DFT results

tetragonal Zn3Ba2As2O2 in I4/mmm, tetragonal by derived from G0W0@r2SCAN (with r2SCAN's spin-orbit coupling added) → computed mismatch between 1.7 eV and the gap by G0W0 with spin-orbit coupling 0.56 eV